{"formula": "aminated m-HfO2(001) with 3.8 bridging NH2/nm² and 3.8 bridging OH/nm²", "case": "surface Hf atom (bonded to 5 O, and to O of the adsorbate; 1.4 Å below the adsorbate-free surface's top heavy atom) beside reacted W(CO)6 (turned into C6H2NO6W (with NH2 from the slab, on Hf)), adsorbate coverage of 0.95 per nm²", "xc": "r2SCAN+rVV10", "remark": "the surface is metastable, as it has a lower form; other products may be lower", "minimum Hf–O bond length [Å]": 1.95, "distance from Hf to its farthest bonded O neighbor [Å]": 2.16, "distance from surface Hf to the bonded O atom of the adsorbate [Å]": 2.24}
{"formula": "Rh(acac)(CO)2_ad → Rh(CH3C(O)CHC(CH2)O)(CO)2_ad + H_ad on rhodium (211) bearing 5.6 preadsorbed CH3 per nm²", "case": "1.78 nm² cell, acac: acetylacetonate", "xc": "rev-vdW-DF2", "C–H distance in the transition state, breaking bond [Å]": 1.39, "modulus of the imaginary harmonic frequency of the transition structure on a rigid slab [cm^-1]": 599, "Bader charge on the adsorbate in the transition state (net) [e]": -0.62, "ZPE correction to the forward barrier [eV]": -0.14}
{"formula": "SnSSe-on-HfSe2 bilayer, AbC BcA stacked, with the SnSSe layer ordered Se-Sn-S upward", "case": "stacking written from the bottom layer up, anion sites capitalized, lattice mismatch fully accommodated by strain", "xc": "optB86b-vdW", "remark": "not checked against measurements; sensitive to the choice of valence shells", "interlayer sliding energy measured from the AbC AbC registry [meV per unit cell]": 16.74, "spacing of the atomic planes bounding the van der Waals gap [Å]": 3.133}
{"formula": "a-InGaZnO (In:Ga:Zn = 1:2:1)", "case": "Ga atom (neighbours O at 1.82, 1.87 and 1.89 Å; H at 1.58 Å; nearest metal Zn at 2.86 Å; 1.58 Å from the defect) at an O vacancy with one H 2.0 Å away (charge 0; as H on metal; the missing O was bonded to 2 Ga and 1 Zn; the metals nearest to the vacant site are Ga at 1.6 Å, Zn at 2.1 Å, Ga at 2.3 Å, Ga at 3.1 Å and Zn at 3.1 Å)", "xc": "HSE06 on r2SCAN geometries", "remark": "a learned potential made the glass; this form is never the stable one in HSE06", "s-like net spin within the atom's PAW radius [electrons]": 0.003, "p contribution to the atom's net spin in its projector augmented-wave (PAW) sphere [electrons]": 0.008, "local d spin magnetization in the PAW sphere [electrons]": 0.001}
{"formula": "Si(100)-(2×1), with one H on each dimer atom", "case": "N atom (in a molecule with no bond to the surface; bonded to 2 C and Ta; N-C 1.44 to 1.45 Å, N-Ta 2.04 Å; one of 4 alike) of intact adsorbed Ta(NMe2)5, coverage 0.85 per nm²", "xc": "HSE06 ΔSCF on r2SCAN+rVV10 geometries", "remark": "not checked against measurements", "shift of the N 1s binding energy relative to N bonded to 2 C and Ta in gaseous Ta(NMe2)5, mean over 4 alike atoms [eV]": -0.87}
{"formula": "indium gallium zinc oxide InGaZnO4", "sg": "P2/m", "case": "W on the In site next to an interstitial F atom, ordered cation arrangement, at the In site with 6 O nearest neighbours, mean distance 2.19 Å, net magnetization 0 μB in charge state +2 and 1 μB in charge state +1, metastable structure in charge state +1", "xc": "DFT-HSE06", "generalised configuration coordinate offset ΔQ between the +2 and +1 charge states [amu^½ Å]": 2.77, "peak atomic displacement for the +2/+1 charge-state pair [Å]": 0.15}
{"formula": "sinoite (Si2N2O)", "case": "N-on-O antisite defect next to a N-on-O antisite defect, charge +1, spin 1/2, about Cs symmetry, nucleus: Si with 4 N at 1.69 to 1.84 Å, 1.84 Å from the atom with the most spin, mean of 2 alike", "xc": "DD-PBE0 on HSE06 geometries", "Voronoi atomic spin population ρ [electrons]": 0.004}
{"formula": "the gas-phase ion-pair formation e⁻ + MnCp(CO)2(OH2) → Mn(CO)2(OH2)⁺ + Cp⁻ + e⁻", "xc": "PBE0-D3(BJ)//ωB97X-D3(BJ)", "remark": "not checked against measurements", "thermochemical threshold at 0 K [eV]": 7.45}
{"formula": "gaseous In(NH3)", "case": "name: ammineindium", "xc": "binary-encounter-Bethe (BEB) theory on G0W0 levels//ωB97X-D3(BJ)", "remark": "not checked against measurements", "incident electron energy at maximum ionization cross section [eV]": 58}
{"formula": "diffusion of the pair of substitutional Cl and a vacancy on Si sites along the (112)[1-10] symmetric tilt grain boundary in C11b WSi2", "xc": "DFT-PBEsol", "remark": "not checked against measurements", "E_seg relative to the same defect in bulk WSi2 (negative = bound) [eV]": -2.34}
{"formula": "W", "sg": "Im-3m", "case": "randomly placed Pd atoms on W sites, 3.0 per 100 lattice sites", "xc": "DFT-PBEsol", "ρ_calc [g/cm^3]": 19.4, "volume change relative to the perfect crystal with the same number of lattice sites (uncertainty at least 0.5 percentage points) [%]": -0.2}
{"formula": "Ir(111) (clean)", "case": "band of the antisymmetric deformation of CH3 bonded to Ir (mixed with the antisymmetric deformation of CH3 bonded to Ga; 2 modes per cell) at the reacting site after the step GaMe3 → GaMe2* + Me*, supercell cross-section 1.0 nm²", "xc": "r2SCAN+rVV10", "remark": "not checked against measurements; the product may have lower forms", "IR intensity per cell from the dynamic dipole normal to the surface [km/mol]": 0.3}
{"formula": "O vacancy near the SiO2/Al0.25Ga0.75N interface, polar faces of Al0.25Ga0.75N", "case": "a-SiO2, 1.0 Å from interface 1 on metal-polar Al0.25Ga0.75N(0001), 1 Al + 1 Si nearest neighbours", "xc": "DFT-r2SCAN", "remark": "one site in one model; one charge is only metastable; the same calculation in HSE06 missed its lab check", "thermodynamic charge-state transition energy (0/-2) from the valence band top of Al0.25Ga0.75N [eV]": 3.35}
{"formula": "GaN(0001):F (3 F per 4 top Ga)", "case": "ligand transfer F* + Hacac → acac* + HF, which hands acac to a top Ga atom (originally bonded to 3 N and 3 F), 1.40 nm^2 surface supercell", "xc": "r2SCAN+rVV10", "remark": "other bonds change too; the polar slab has an unscreened field", "q_Bader(Ga, reacting atom) at the TS [e]": 1.76, "q_Bader(F, reacting atom) at the TS [e]": -0.75, "q_Bader(H, reacting atom) at the TS [e]": 0.76}
{"formula": "the gas-phase protolysis SiBr3I + HI → SiBr2I2 + HBr", "xc": "r2SCAN-D4//ωB97X-D3(BJ)", "Δ_rH(298 K) [kJ/mol]": 11.0}
{"formula": "monoclinic ZrO2", "sg": "P21/c", "case": "Mg on the Zr site next to Ta on the Zr site, most favourable atomic arrangement for each defect charge", "xc": "DFT-HSE06", "remark": "the supercell may bias an open shell's anisotropy; not checked against measurements", "lowest eigenvalue of the elastic dipole tensor in charge state -2, with the Fermi level at the VBM (positive for lattice expansion) [eV]": -7.1, "middle principal elastic dipole moment at charge -2, Fermi level at VBM (sign convention: positive expands the crystal) [eV]": -6.0, "maximum principal elastic dipole, charge -2, E_F − E_VBM = 0 (positive for expansion) [eV]": 2.8}